Simulation summary

crystal & case & functional & net spin on the atom (in its Voronoi cell) [electrons] \\
\hline
4H-silicon carbide & S–Be complex (S_C–Be_Si), 4H polytype, charge +1, spin 1/2, on the hexagonal site of Si and the quasi-cubic site of C, about C1 symmetry, nucleus: Si with 4 C at 1.87 to 1.89 Å, 1.87 Å from the atom with the most spin, the lower in isotropic coupling's size of 2 such & r²SCAN on HSE06 geometries & 0.000 \\